DFT results

| crystal | space group | functional | result |
|---|---|---|---|
| Ta₄AlC₃ MAX phase | - | r2SCAN+rVV10 | work of adhesion to Zn(0001) (r2SCAN+rVV10) 3.34 J/m2 |
| ZnTi₄N₃ | P6₃/mmc | r2SCAN+rVV10 | work of adhesion to Zn(0001) (r2SCAN+rVV10) 3.44 J/m2; wetting ratio W_ad/2γ with Zn(0001) (r²SCAN+rVV10) 2.892 |
| D019 Ni₃Sn | - | r2SCAN+rVV10 | work of adhesion to Zn(0001) (r2SCAN+rVV10) 2.45 J/m2; r2SCAN+rVV10 interfacial energy with Zn(0001) 0.01 J/m2; wetting ratio W_ad/2γ with Zn(0001) (r²SCAN+rVV10) 2.058 |